{"formula": "γ-Si3N4", "sg": "Fd-3m", "xc": "PBE+D3(BJ)", "remark": "doubtful: it includes the strain energy of another functional's geometry", "ΔE relative to P31c [meV atom⁻¹]": 76.06}
{"formula": "cubic tin nitride (Sn3N4)", "sg": "No. 220", "xc": "PBE", "remark": "doubtful: it includes the strain energy of another functional's geometry", "ΔE relative to P31c [meV atom⁻¹]": 17.76}